DFT results

Calculations on O interstitial migration in TaSi2 (tantalum disilicide) (P6222) (at the highest-energy saddle point for 3D diffusion, O coordinated by 2 Si and 1 Ta) with DFT (r2SCAN) yield a vibrational energy ħω of O in the fixed host (lower of two modes across the path) of 72 meV and a vibrational energy ħω of O in the fixed host (higher of two modes across the path) of 85 meV.